{"compound": "Zn₃MnF₈", "space_group": "Cm", "method": "r²SCAN+U", "avg. on-site spring constant k of Zn [N/m]": 177, "avg. on-site spring constant k of Mn [N/m]": 182, "avg. on-site spring constant k of F [N/m]": 107}
{"compound": "BaNi(PO₄)₂", "space_group": "P-3", "method": "r²SCAN+U", "avg. on-site spring constant k of Ba [N/m]": 78, "avg. on-site spring constant k of Ni [N/m]": 553, "avg. on-site spring constant k of P [N/m]": 896, "avg. on-site spring constant k of O [N/m]": 336}
{"compound": "ThRu2Si2", "space_group": "I4/mmm", "method": "DFT-r2SCAN", "avg. on-site spring constant k of Th [N/m]": 105, "avg. on-site spring constant k of Ru [N/m]": 252, "avg. on-site spring constant k of Si [N/m]": 196}
{"compound": "praseodymium bromide", "space_group": "P6₃/m", "method": "r²SCAN+rVV10", "avg. on-site spring constant k of Pr [N/m]": 110, "avg. on-site spring constant k of Br [N/m]": 67}
{"compound": "Bi₂FeO(SeO₃)₂Cl₃", "space_group": "P2₁/m", "method": "r²SCAN+U+rVV10", "avg. on-site spring constant k of Bi [N/m]": 135, "avg. on-site spring constant k of Fe [N/m]": 237, "avg. on-site spring constant k of Se [N/m]": 502, "avg. on-site spring constant k of Cl [N/m]": 58, "avg. on-site spring constant k of O [N/m]": 205}
{"compound": "CaAl₂SiN₄", "space_group": "Pmn2₁", "method": "DFT-r2SCAN", "avg. on-site spring constant k of Ca [N/m]": 184, "avg. on-site spring constant k of Al [N/m]": 315, "avg. on-site spring constant k of Si [N/m]": 541, "avg. on-site spring constant k of N [N/m]": 330}
{"compound": "FeCrF₆", "space_group": "R-3", "method": "r²SCAN+U", "avg. on-site spring constant k of Fe [N/m]": 318, "avg. on-site spring constant k of Cr [N/m]": 437, "avg. on-site spring constant k of F [N/m]": 143}
{"compound": "ZnBe₂Se₃", "space_group": "Cc", "method": "DFT-r2SCAN", "avg. on-site spring constant k of Zn [N/m]": 113, "avg. on-site spring constant k of Be [N/m]": 116, "avg. on-site spring constant k of Se [N/m]": 161}
{"compound": "HgIn₄Te₃", "space_group": "P2/c", "method": "r²SCAN+rVV10", "avg. on-site spring constant k of Hg [N/m]": 46, "avg. on-site spring constant k of In [N/m]": 44, "avg. on-site spring constant k of Te [N/m]": 57}
{"compound": "SmPd₂Al₃", "space_group": "P6/mmm", "method": "DFT-r2SCAN", "avg. on-site spring constant k of Sm [N/m]": 100, "avg. on-site spring constant k of Pd [N/m]": 98, "avg. on-site spring constant k of Al [N/m]": 116}
{"compound": "tetragonal zinc orthotitanate", "method": "DFT-r2SCAN", "avg. on-site spring constant k of Zn [N/m]": 149, "avg. on-site spring constant k of Ti [N/m]": 312, "avg. on-site spring constant k of O [N/m]": 200}
{"compound": "ZnFe(CO₃)₂", "space_group": "P-1", "method": "r²SCAN+U", "avg. on-site spring constant k of Zn [N/m]": 126, "avg. on-site spring constant k of Fe [N/m]": 155, "avg. on-site spring constant k of C [N/m]": 891, "avg. on-site spring constant k of O [N/m]": 402}
{"compound": "Zn₃Ta₂O₈", "space_group": "C2/c", "method": "DFT-r2SCAN", "avg. on-site spring constant k of Zn [N/m]": 174, "avg. on-site spring constant k of Ta [N/m]": 532, "avg. on-site spring constant k of O [N/m]": 239}
{"compound": "Cu6TaNbSe8", "space_group": "F-43m", "method": "DFT-r2SCAN", "avg. on-site spring constant k of Cu [N/m]": 75, "avg. on-site spring constant k of Ta [N/m]": 365, "avg. on-site spring constant k of Nb [N/m]": 351, "avg. on-site spring constant k of Se [N/m]": 148}
{"compound": "NiFeTa₄O₁₂", "space_group": "Cmmm", "method": "r²SCAN+U", "avg. on-site spring constant k of Ni [N/m]": 159, "avg. on-site spring constant k of Fe [N/m]": 146, "avg. on-site spring constant k of Ta [N/m]": 448, "avg. on-site spring constant k of O [N/m]": 229}
{"compound": "Y₃ONTe₂", "space_group": "Pnma", "method": "DFT-r2SCAN", "avg. on-site spring constant k of Y [N/m]": 168, "avg. on-site spring constant k of O [N/m]": 171, "avg. on-site spring constant k of N [N/m]": 191, "avg. on-site spring constant k of Te [N/m]": 80}
{"compound": "In₃O₃(PO₄)", "space_group": "R3m", "method": "DFT-r2SCAN", "avg. on-site spring constant k of In [N/m]": 302, "avg. on-site spring constant k of P [N/m]": 944, "avg. on-site spring constant k of O [N/m]": 289}
{"compound": "CaGa₄O₇", "space_group": "C2/c", "method": "DFT-r2SCAN", "avg. on-site spring constant k of Ca [N/m]": 134, "avg. on-site spring constant k of Ga [N/m]": 378, "avg. on-site spring constant k of O [N/m]": 256}
{"compound": "Sc₄C₃", "space_group": "I-43d", "method": "DFT-r2SCAN", "avg. on-site spring constant k of Sc [N/m]": 202, "avg. on-site spring constant k of C [N/m]": 163}
{"compound": "SrYCuS₃", "space_group": "P2₁/m", "method": "DFT-r2SCAN", "avg. on-site spring constant k of Sr [N/m]": 72, "avg. on-site spring constant k of Y [N/m]": 142, "avg. on-site spring constant k of Cu [N/m]": 57, "avg. on-site spring constant k of S [N/m]": 106}
{"compound": "copper(I) tetrabromoaluminate", "space_group": "P-42c", "method": "r²SCAN+rVV10", "avg. on-site spring constant k of Cu [N/m]": 48, "avg. on-site spring constant k of Al [N/m]": 204, "avg. on-site spring constant k of Br [N/m]": 90}
{"compound": "δ-yttrium sulfide", "method": "DFT-r2SCAN", "avg. on-site spring constant k of Y [N/m]": 131, "avg. on-site spring constant k of S [N/m]": 110}
{"compound": "NdOsSi₃", "space_group": "I4mm", "method": "DFT-r2SCAN", "avg. on-site spring constant k of Nd [N/m]": 116, "avg. on-site spring constant k of Os [N/m]": 337, "avg. on-site spring constant k of Si [N/m]": 142}
{"compound": "AgZnPS₄", "space_group": "Pna2₁", "method": "DFT-r2SCAN", "avg. on-site spring constant k of Ag [N/m]": 44, "avg. on-site spring constant k of Zn [N/m]": 103, "avg. on-site spring constant k of P [N/m]": 346, "avg. on-site spring constant k of S [N/m]": 157}
{"compound": "CaGa₂Al₂", "space_group": "I4/mmm", "method": "DFT-r2SCAN", "avg. on-site spring constant k of Ca [N/m]": 50, "avg. on-site spring constant k of Ga [N/m]": 114, "avg. on-site spring constant k of Al [N/m]": 94}
{"compound": "Pd₅ZnSe", "space_group": "P4/mmm", "method": "DFT-r2SCAN", "avg. on-site spring constant k of Pd [N/m]": 129, "avg. on-site spring constant k of Zn [N/m]": 70, "avg. on-site spring constant k of Se [N/m]": 132}
{"compound": "Cu₂HfTe₃", "space_group": "C2/m", "method": "DFT-r2SCAN", "avg. on-site spring constant k of Cu [N/m]": 68, "avg. on-site spring constant k of Hf [N/m]": 152, "avg. on-site spring constant k of Te [N/m]": 120}
{"compound": "TaMn2B4", "space_group": "Immm", "method": "DFT-r2SCAN", "avg. on-site spring constant k of Ta [N/m]": 396, "avg. on-site spring constant k of Mn [N/m]": 228, "avg. on-site spring constant k of B [N/m]": 250}
{"compound": "Pb₃TiO₅", "space_group": "P2₁", "method": "DFT-r2SCAN", "avg. on-site spring constant k of Pb [N/m]": 133, "avg. on-site spring constant k of Ti [N/m]": 536, "avg. on-site spring constant k of O [N/m]": 160}
{"compound": "Ca₄SiP₄", "space_group": "P4₂/nmc", "method": "DFT-r2SCAN", "avg. on-site spring constant k of Ca [N/m]": 76, "avg. on-site spring constant k of Si [N/m]": 226, "avg. on-site spring constant k of P [N/m]": 117}
{"compound": "ErAgTe₂", "space_group": "P-42₁m", "method": "r²SCAN+rVV10", "avg. on-site spring constant k of Ag [N/m]": 37, "avg. on-site spring constant k of Er [N/m]": 97, "avg. on-site spring constant k of Te [N/m]": 97}
{"compound": "Ti2Ge3Si", "space_group": "Pmma", "method": "DFT-r2SCAN", "avg. on-site spring constant k of Ti [N/m]": 169, "avg. on-site spring constant k of Ge [N/m]": 147, "avg. on-site spring constant k of Si [N/m]": 133}